PET-OMat-S (machine-learned potential) run on tetragonal Au-Mg compound Au3Mg4 in I4/mmm finished: formation enthalpy = -0.54 eV per atom
vdW-DF2 run on cubic PuSe (plutonium selenide) in Pm-3m finished: single-crystal elastic constant C12 = 34.72 GPa, single-crystal elastic constant C44 = 20.51 GPa, max. atomic spin moment m_s = 5.673 μB, VRH Poisson's ratio = 0.309, polycrystalline longitudinal elastic wave velocity v_l = 2.981 km s⁻¹, S-wave velocity of the polycrystalline material = 1.568 km s⁻¹